Within DFT (PBEsol), the band of the O-H stretch of OH bonded to Si (one mode per cell) at the reacting site before the step O-SiMe3* + MgCp2 → O-Mg(C5H5)* + Si(C5H5)Me3 (earlier: SiMe3(NMe2) binds at O-H and loses NMe2 as HNMe2) on low-cristobalite SiO2(101) (single-silanol coverage: 4.9 nm⁻²) (1.6 nm² cell) (remark: such values missed their lab check in r2SCAN+rVV10) is found to have a harmonic frequency ω of 3651 cm⁻¹. The scandium–copper complex (Sc_Hf–Cu_i) in monoclinic hafnium oxide (charge -1, spin 1/2, about C1 symmetry, nucleus: Sc with 7 O at 2.11 to 2.31 Å and 1 Cu at 2.58 Å, part of the defect, 2.58 Å from the atom with the most spin) was studied in PBEsol on HSE06 geometries (remark: transition-metal guests' couplings missed their lab check; this charge is never the stable one), where its isotropic ⁴⁵Sc hyperfine coupling constant A_iso equals -2.23 MHz and its b(⁴⁵Sc) (where A_∥ = a + 2b) equals 0.67 MHz.